Calculated properties

Experiment gives SnS2 (P-3m1) an ionisation energy of 6.54 eV. A nanosheet of SnS2 (tin disulfide) (R-3m) (N = 2 layers) was studied in r2SCAN+D3(BJ), where its valence band maximum below the vacuum level equals 7.1 eV.
A (100) slab of AlZrTaO6 (P42nm) (4.7-Å-thick slab) was studied in r²SCAN, where its valence band maximum below the vacuum level equals 7.9 eV.